LaIrSiP [P4/nmm] / HSE06 / D(E) averaged from about 0.2 eV below to about 0.2 eV above EF 0.277 states/eV per atom
AgZnAsO₄ [I-4, tetragonal] / r2SCAN (remark: doubtful) / directionally averaged hole effective mass (harmonic mean) 2.178 mₑ